DFT results

According to PBEsol, the band of the Si-O stretch of OH bonded to Si (mixed with the bend of OH bonded to Si; motion of the slab's own bonds; the 2nd highest in wavenumber of 3 such; one mode per cell) at the reacting site after the step O-HfBr3* + H → O-HfBr2* + HBr (earlier: HfBr4 binds at O-H and loses Br as HBr) on SiO2(101) (α-cristobalite, 4.9 single silanols/nm²) (supercell cross-section 1.6 nm²) (remark: such values missed their lab check in r2SCAN+rVV10; the product may have lower forms) has a harmonic vibrational wavenumber ν̃ of 900 cm^-1.